HMgOF in Pmn2₁, #31 was studied in GW (G0W0 from r2SCAN), where its computed smallest direct gap equals 8.935 eV.